* anatase TiO2 (I41/amd) with F at 0.781% of the O positions and a dopant density of 4.6 × 10²⁰ /cm³, periodic array of neutral dopants, at the undoped r2SCAN lattice, no spin-orbit coupling: LAK on r2SCAN geometries (remark: the same calculation in HSE06 missed its lab check) Drude effective mass of the dopant-free host with as many conduction electrons, modelled with rigid bands 0.801 m_e, unscreened intraband plasma energy ħω_p of the dopant-free host with the Fermi level rigidly shifted to the same electron density 0.887 eV
* AlAs (F-43m) at 6.25% Cd occupancy of the Al site (1.4×10²¹ Cd atoms per cm³), periodic array of neutral dopants, at the undoped r2SCAN lattice, no spin-orbit coupling: LAK on r2SCAN geometries (remark: the same calculation in HSE06 missed its lab check) rigid-band m*_opt of the dopant-free host at matched hole concentration 0.593 m_e, rigid-band unscreened plasma energy of the pristine host at equal hole density 1.78 eV
* AlP (F-43m) at 6.25% C occupancy of the P site (1.5×10²¹ C atoms per cm³), periodic array of neutral dopants, at the undoped r2SCAN lattice, no spin-orbit coupling: r2SCAN (remark: the same calculation in HSE06 missed its lab check) rigid-band m*_opt of the dopant-free host at matched hole concentration 0.666 m_e, rigid-band unscreened plasma energy of the pristine host at equal hole density 1.77 eV